- ordered Hf0.25Zr0.75O2 (space group C222): M05-2X computed widest band gap in the vicinity of the Fermi level 9.091 eV, computed HOMO-LUMO energy gap ΔEHL 9.091 eV